First-principles data

Calculations on cubic strontium dichloride (+2% biaxial (001) strain at constant perpendicular cell length) with HSE06+D3(BJ)-ATM yield a calculated VBM–CBM gap of 6.49 eV. Measurements on unstrained SrCl2 (Fm-3m) find a band gap of 7.5 eV. Calculations on Cd1 Mg1 S1 Te1 (R3m, No. 160) (under biaxial strain of +1% in the (11-20) plane) with CHGNet 0.3.0 (machine-learned potential) yield a strain-induced change in total energy of 0.813 meV per atom and an average in-plane normal stress (+ tensile, − compressive) of 0.417 GPa. Calculations on EuOs12C6 (R-3m) with PBE+U yield an average volume per atom of 12.8 Å3/atom. Calculations on Al6 Cu2 Ru1 (Cmmm, No. 65) with PET-MAD-S 1.6 (machine-learned potential) yield a shear modulus (VRH average) of 37.14 GPa, a VRH Young's modulus of 99.54 GPa, a Γ-point frequency of the computational cell's topmost phonon branch of 333.5 cm^-1 and a ΔE relative to the I4/mmm configuration of 12.07 meV per atom. With DFT-LDA, we obtain for niobium-three-tin (Pm-3m, No. 221) a density of electronic states g(E) within roughly 0.2 eV on either side of the Fermi level of 1.028 states/eV per atom. Calculations on Al2 Ga1 Sb3 (P3m1, No. 156) with PET-OMAD-S+D3(BJ) (machine-learned potential) (remark: without LO-TO splitting) yield a highest optical phonon frequency at Γ of 335 cm^-1. Calculations on Ge1 N4 Si2 (Imma, No. 74) (shear strain of +2.25% between the [010] and [001] directions) with GGA-PBEsol yield a strain-induced change in total energy of 4.012 meV per atom and a shearing stress of 6.450 GPa. With rev-vdW-DF2, we obtain for S4 Sn1 Zr1 (C2/m, No. 12) an E<sub>f</sub> of -1.04 eV/atom.